DFT results

formula; space group; case; method; remark; formation energy per atom [eV atom⁻¹]; observed
Y3ScIn4B4N12; P3m1, trigonal; -; GGA-PBEsol; -; -0.47; -
TiTa2Nb3N6; Cm, monoclinic; -; GGA-PBEsol; -; -1.33; -
ordered CsHf0.5Ti0.5Br3; P-3m1, trigonal; -; PET-OMat-S (machine-learned potential); -; -1.48; -
Pt3Se2Te4; C2/m, monoclinic; C2/m ordering, 44% unlike pairs; r2SCAN+D3(BJ); -; -0.42; -
TaSiC2; P63mc, hexagonal; -; r²SCAN; -; -0.01; -
ordered InGa0.5Al0.5O3; R3, rhombohedral; -; GGA-PBE; doubtful: it includes the strain energy of another functional's geometry; -1.87; -
ordered Co2Hf0.5Zr0.5Si2; C2/m, monoclinic; -; SevenNet-0 (machine-learned potential); -; -0.81; -
KYF4; R-3m; -; r²SCAN; doubtful: it includes the strain energy of another functional's geometry; -4.00; -
In3AlGa2As6; P31m, trigonal; -; r²SCAN; -; -0.41; -
TiNbWN3; P3m1; -; SevenNet-0 (machine-learned potential); -; -0.92; -
Mg3STe2; I-4m2; -; LDA; doubtful: it includes the strain energy of another functional's geometry; -1.02; -
ordered Hf0.5Zr0.5N; P3m1, trigonal; -; MS2; doubtful: it includes the strain energy of another functional's geometry; -1.83; -
Cs2CrS2; Ibam, orthorhombic; -; GGA-PBE; -; -0.89; -
ReTe2; Pa-3, cubic; -; PET-OMat-S (machine-learned potential); doubtful: it includes the strain energy of another functional's geometry; 0.26; -
VO4; C2/c, monoclinic; -; r²SCAN; doubtful: it includes the strain energy of another functional's geometry; -1.20; -
CdZn5Se3Te3; P3m1; -; PET-OMAD-S+D3(BJ) (machine-learned potential); -; -0.40; -
NaHSO4; P21/c; -; MACE-MPA-0 (machine-learned potential); -; -1.68; NaHSO4 (triclinic, P-1): formation enthalpy = -269.2 kcal/mol, or -1.668 eV/atom
ZnFeNiO4; Imma; -; optB88-vdW; doubtful: it includes the strain energy of another functional's geometry; -1.48; -
α-B6O; -; -; r²SCAN; -; -0.76; -
PdCd3; Pm-3m, cubic; -; PET-OMat-S (machine-learned potential); -; -0.22; -
ZrPtS4; P2/m, monoclinic; -; PBE+D3(BJ); -; -0.96; -
Hf2CN; C2/m, monoclinic; -; TPSS; doubtful: it includes the strain energy of another functional's geometry; -1.55; -
TaNbW2; F-43m; -; rev-vdW-DF2; -; -0.07; -
HfZrMoSe6; -; sheet; MACE-MPA-0 (machine-learned potential); -; -1.02; -
ordered Mg0.5Zn0.5O; R3m, rhombohedral; -; GGA-PBEsol; -; -2.05; -
MgCdZn3O5; R3m; -; LDA; doubtful: it includes the strain energy of another functional's geometry; -1.81; -
ReWS4; P-6m2, hexagonal; -; GGA-PBE; doubtful: it includes the strain energy of another functional's geometry; -0.56; -
Pd2AgLi; Fm-3m, cubic; -; PET-OMat-S (machine-learned potential); -; -0.22; -
MgGa2P2; R-3m; -; r²SCAN; doubtful: it includes the strain energy of another functional's geometry; -0.47; -
Zr2Pt3S2Se8; P-3m1, trigonal; -; PBE+D3(BJ); -; -0.82; -
MnCoTe2; P-3m1, trigonal; -; r²SCAN; doubtful: it includes the strain energy of another functional's geometry; -0.27; -
Ta2WCN2; Pm, monoclinic; -; AM05; doubtful: it includes the strain energy of another functional's geometry; -0.69; -